tetragonal CGe3 [P-4m2, #115] by DFT-PBE → elastic stiffness coefficient c33 168.8 GPa, elastic stiffness coefficient c44 79.03 GPa, isotropic Poisson ratio (VRH) 0.223, calculated Vickers hardness (empirical relation) 9.450 GPa, longitudinal sound velocity v_l (polycrystalline) 5.689 km s⁻¹, speed of sound (shear waves, polycrystal) 3.397 km s⁻¹
alpha-GeSe [Pnma], -1.5% uniaxial strain along [001] by MS2 → m_h* (harmonic average over directions) 0.322 m₀